First-principles data

We ran r2SCAN on Co2MnSi (P4/mmm) and found that its electronic DOS at the Fermi energy is 0.31 per eV per atom.